Computed values

When a surface Hf atom (bonded to 6 O, and to O of the adsorbate; 3.7 Å below the adsorbate-free surface's top heavy atom) beside reacted HCHO (turned into CH3O2 (with OH from the slab, on Hf)) on HfO2 (amorphous, 6.7 surface OH per nm²) (surface concentration Γ = 0.84 nm⁻²) is calculated with PBEsol ΔSCF on r2SCAN+rVV10 geometries (remark: its lab check passed, but had no case like this; one small patch, and a learned potential made the glass; its calibration, in a metal, may not carry over; other products may be lower; less sure for a transition metal in a compound), the hafnium 4f7/2 ionisation energy referred to the adsorbate-free surface's vacuum level after calibration against a single measured line is 20.67 eV.